Simulation summary

| crystal | space group | theory | mean atomic volume [A^3/atom] |
|---|---|---|---|
| NbTcCl6 | C2 | r2SCAN+rVV10 | 22.0 |